Simulation summary

Within DFT-r2SCAN, ScAsO3 (R3m) is found to have a lowest zone-center optical phonon frequency (negative if imaginary) of 181.0 cm-1.